Simulation summary

We ran r²SCAN molecular dynamics on the recoil ejection of Br from the surface of surface formed when 6.8 Br atoms per nm² are added to clean Si(100) with p(2×2) dimer buckling (primary knock-on atom Br in the topmost position, 1 Br–Si bond to the slab, directed along the normal toward vacuum, 1.18 nm² cell, 0 K) (remark: this method missed its lab check on differences between elements' cohesive energies) and found that its minimum recoil energy for ejection is 4.77 eV and its recoil threshold energy normalised by the frozen-atom removal energy is 1.35.